Computed values

Compound & Symmetry & Case & Method & Remark & Result \\
\hline
β-Si3N4 & - & substitutional Pt on the Si site, net magnetization 1 μB (q = -3), 0 μB (q = -4) & r²SCAN & an unsure charge correction & mass-weighted displacement ΔQ between the charge states (-3/-4) 4.29 amu^½ Å; largest displacement of an atom between the charge states (-3/-4) 0.27 Å \\
the gas-phase ligand exchange MoI4 + Al(CH3)3 → Mo(CH3)I3 + Al(CH3)2I & - & - & PW6B95-D3(BJ) on a saddle from the learned potential OrbMol-v2 & not checked against measurements; DFT didn't confirm this saddle & transition-state electronic energy relative to the separated reactants (triplet path) -37.9 kJ/mol \\
RuO4 + CH3CH2I + H2 thermal ALD of Ru on an Ru(0001) substrate, reactants dosed in the order listed & - & doses: 10 Pa for 2 s then 100 Pa for 10 s then 100 Pa for 10 s, with 5 s purges & a mean-field microkinetic model on r2SCAN+rVV10//rev-vdW-DF2 (worse than guessing on published processes) & this model missed its lab check & lowest temperature of the ALD window (scanned from 50 to 400 °C) 100 °C; highest temperature of the ALD window (scanned from 50 to 400 °C) 400 °C \\
cubic Y2O3 & Ia-3 & Si on Y's site next to a vacancy of Y, charge -2, C1 symmetry, local vibrational mode: the 2nd highest of 4, mainly a stretch of O-Si & r²SCAN & its lab check passed, but had no case like this & isotope shift of the harmonic wavenumber (³⁰Si in place of ²⁸Si at the defect's Si) -8.5 cm-1; isotope shift of the harmonic wavenumber (¹⁸O in place of ¹⁶O at an O 1.69 Å from the defect's Si) -16.8 cm-1 \\
W(110) (clean surface) & - & reaction [C8H18O3P]* + Mo(CO)6 → [C8H18O3P]Mo(CO)5* + CO at a full inhibitor layer of octylphosphonic acid (bound by OctPO3H2 → PC8H18O3* + ½ H2; 5.4 per nm²), less one molecule per cell,, supercell area 1.48 nm², p_gas = 10 Pa & transition-state theory on rev-vdW-DF2//r2SCAN+rVV10 & not checked against measurements; from a constrained structure, not a true saddle; the reference layer relaxed to a lower form; with estimated vibrations & log10 of the rate constant of the reaction from the adsorbed state in s⁻¹ (250 °C) -40.2 \\
a regular C-C bond with added H near the interface of SiO2 on the polar faces of 4H-SiC (model 4) & - & 1.1 Å into the 4H-SiC from interface 1, the Si face, (0001), of 4H-SiC against SiO2 & r²SCAN & one site in one model; the passivant doesn't stay bonded at the defect; not checked against measurements & binding energy (positive if bound) relative to interstitial H 7.2 Å into the 4H-SiC (Fermi level at the VBM of 4H-SiC) 1.43 eV \\
InCuPt2 & P4/mmm, No. 123 & - & LAK & not checked against measurements & Fermi surface area summed over both spins 20.6 Å⁻²; mean Fermi velocity 8.64 ×10⁵ m/s; density of states at the Fermi level 0.254 states/(eV atom) \\
about 10 Å of melt-quenched Ta2N sandwiched between fcc Ir(111) contacts & - & mean of 3 small samples, listed from the bottom up, close-packed rows parallel, the two leads twinned & r2SCAN + Landauer transport & this method missed its lab check on sharp joins of pure metals; a learned potential made the glass & specific resistance 3.31 fΩ m² \\
H-passivated GaN(0001) (2×2) surface with N adatoms & - & reaction CH3(g) + H* → CH4(g) (abstraction by a radical) at a surface N adatom, A = 1.05 nm² per surface cell & transition-state theory on HSE06-D3(BJ)//r2SCAN+rVV10 & r2SCAN+rVV10 missed its lab check on barriers; a higher saddle may lie on the way; an electron probably moves on adsorption; the barrier may be largely the molecule's release from another site; the surface has already gained unpaired spins & log10 of the rate constant of crossing the barrier in s⁻¹ (from the adsorbed state, 700 °C) 6.8; log10 of the rate constant of crossing the barrier in s⁻¹ (from the adsorbed state, 900 °C) 8.0; log10 of the rate constant of crossing the barrier in s⁻¹ (from the adsorbed state, 1100 °C) 8.8 \\
InP & F-43m & cleavage through a sheet of interstitial H in the (110) plane, 4.05 H per nm² or 1 per primitive cell of the plane, neutral cell, cut between atomic planes 2.09 Å apart, with In and P outermost on both sides & r²SCAN & not checked against measurements & change in the relaxed work of separation per H atom (its segregation energy from the crystal to the new surface, negative if it embrittles) -1.31 eV; relative change in the relaxed work of separation (from the pure crystal's) -59.0 %; relaxed work of separation (both faces together) 0.589 J/m² \\
wurtzite-structure AlN with 25% of its cation sites occupied by Sc & - & -2% biaxially strained (0001) film, disorder represented by a single Al36Sc12N48 SQS, concerted polarization flip through the flat-layered hexagonal structure & DFT-LDA & not checked against measurements & switching barrier 394.9 meV per formula unit; energy of the reversed state relative to the start, with the dopants left in place 3.6 meV per formula unit \\
bare (100) surface of TiN & - & ordered monolayer of the phosphonic acid C18H39O3P (R-PO(OH)2 → RPO3* + H2, R = octadecyl), 3.74 molecules/nm², 1 per cell & optB88-vdW on rev-vdW-DF2 geometries & not checked against measurements & reaction energy per molecule (from the uncoated surface and the gas, negative if favourable) -4.99 eV \\